Calculations on the (310) surface of c-zirconium(IV) nitride with r²SCAN (remark: may be polar) yield a surface energy of 2.29 J/m². With r²SCAN+rVV10, we obtain for the (10-2) surface of Mg3Se2S [No. 5] a surface energy of 0.67 J/m². Calculations on the (10-17) surface of Mg2CaLi2GeTe2 [No. 166] with r²SCAN+rVV10 yield a surface energy of 0.62 J/m². Calculations on the (110) surface of W3TaZn4Ba8O24 [No. 221] with r²SCAN yield a surface energy of 1.00 J/m². Calculations on the (01-18) surface of gallium aluminum antimonide GaAlSb2 [No. 160] with r²SCAN yield a surface energy of 0.61 J/m². Calculations on the (211) surface of magnesium indium aluminum sulfide MgInAlS4 [No. 62] with r²SCAN+rVV10 yield a surface energy of 0.75 J/m². Calculations on the (10-14) surface of Sr4Zn3Al3Si17 [R3c] with r²SCAN yield a surface energy of 0.86 J/m². With r²SCAN, we obtain for the (100) surface of gallium aluminum iridium oxide Ga2Al5IrO12 [No. 2] a surface energy of 0.78 J/m². With r²SCAN, we obtain for the (0001) surface of Zr16Ca3SrC12N8 [No. 166] (another cut) a surface energy of 2.78 J/m². Calculations on the (111) surface of intermetallic Ti2MnFe [No. 225] with r²SCAN yield a surface energy of 2.02 J/m². Calculations on the (151) surface of intermetallic Y2PdSn6 [No. 65] with r²SCAN yield a surface energy of 0.84 J/m². Calculations on the (110) surface of Ac2MgZrTe6 [P21/c] with r²SCAN+rVV10 yield a surface energy of 0.60 J/m². Calculations on the (1-10) surface of Hg10MgEuSe4S8 [No. 1] with r²SCAN+rVV10 yield a surface energy of 0.43 J/m². With GGA-PBEsol, we obtain for the (0001) surface of rubidium scandium sulfide Rb7Sc15S18 [No. 148] a surface energy of 0.07 J/m². With r²SCAN, we obtain for the (0001) surface of PbSb2O6-type strontium metaantimonate [No. 162] (remark: may be polar) a surface energy of 2.20 J/m². With r²SCAN, we obtain for the (010) surface of intermetallic UNi2Zn3 [No. 44] a surface energy of 1.35 J/m². With r²SCAN, we obtain for the (101) surface of Na7Be8MnSiO32As7 [No. 82] a surface energy of 0.74 J/m². Calculations on the (140) surface of Cu3Co8V5Ti3Si8 [No. 25] (no spin) with r²SCAN (remark: may be polar) yield a surface energy of 2.61 J/m². With r²SCAN+rVV10, we obtain for the (110) surface of ZnCuAgGeO4 [No. 82] a surface energy of 0.68 J/m². With GGA-PBEsol, we obtain for the (01-12) surface of Zr5CN4 [No. 166] a surface energy of 2.14 J/m². Calculations on the (110) surface of tantalum borate [No. 88] with r²SCAN yield a surface energy of 0.66 J/m². With r²SCAN, we obtain for the (11-21) surface of tin germanide SnGe2 [No. 164] a surface energy of 0.90 J/m². Calculations on the (10-11) surface of scandium aluminum nitride ScAlN2 [No. 156] with r²SCAN (remark: may be polar) yield a surface energy of 2.12 J/m². With r²SCAN, we obtain for the (221) surface of V6GeSi [Pm-3] a surface energy of 2.48 J/m².